DFT results

| crystal | case | functional | remark | result |
|---|---|---|---|---|
| an O vacancy near the interface of amorphous SiO2 on amorphous InGaZnO4 (model 2) | 2.1 Å into the amorphous InGaZnO4 from interface 2 | r2SCAN | one site in one model; one charge is only metastable; the glass itself may hold the carrier; a lower structure may be missing; the same calculation in HSE06 missed its lab check | (+2/0) charge transition level above the a-InGaZnO4 VBM 2.45 eV |
| interstitial O near the interface of amorphous Al2O3 on amorphous InGaZnO4 | 1.5 Å into the amorphous InGaZnO4 from interface 1, bonded to 1 O at charge +2, bonded to 1 Al + 1 Ga at charge -2 | HISS | one site in one model; one charge is only metastable; the glass itself may hold the carrier; includes a wider rearrangement of the stack; the defect moves or rebonds away from this site; not converged with the cell's size; its depth differs with its charge; the same calculation in HSE06 missed its lab check | (-1/-2) charge transition level above the a-InGaZnO4 VBM -0.09 eV |